Sc2PdHgSn2 (R3m) was studied in DFT-HSE06, where its theoretical direct band gap equals 1.23 eV, its mass density equals 7.70 g/cc and its energy above the convex hull of competing phases equals -32 meV atom⁻¹.
As measured, HgGa2Se4 (I-4) has a smallest direct gap of 1.95 eV (thiogallate, 300 K, optical). Within r2SCAN+rVV10, defect chalcopyrite HgGa2Se4 (I-4) is found to have a theoretical direct band gap of 1.41 eV.
V2O2(OH)3 (Cm) was studied in DFT-r2SCAN, where its theoretical direct band gap equals 0.62 eV.
Within DFT-HSE06, gold oxychloride (AuOCl) (R-3) is found to have a theoretical direct band gap of 2.55 eV.
LiBiHf2O6 (Pmc21) was studied in DFT-HSE06, where its theoretical direct band gap equals 4.88 eV.
Within DFT-HSE06, CsAcMgTe3 (Cmcm) is found to have a theoretical direct band gap of 2.91 eV.
Within DFT-HSE06, lithium hexahydridoplatinate(IV) (Li2PtH6) (Fm-3m) is found to have a theoretical direct band gap of 5.64 eV.
Within r2SCAN+U, double perovskite Sr2NiIrO6 (P21/c) is found to have a theoretical direct band gap of 0.86 eV.
HfTeSe (P3m1) was studied in DFT-HSE06, where its theoretical direct band gap equals 1.31 eV.
lead sulfate (PbSO4) (I41/a) was studied in DFT-HSE06, where its theoretical direct band gap equals 5.52 eV.
LaYCl3 (C2/m) was studied in HSEsol, where its theoretical direct band gap equals 1.07 eV, its mass density equals 3.97 g/cc and its energy above the convex hull of competing phases equals 36 meV atom⁻¹.
Cs2CuCrF6 (Fm-3m) was studied in r2SCAN+U, where its theoretical direct band gap equals 1.48 eV.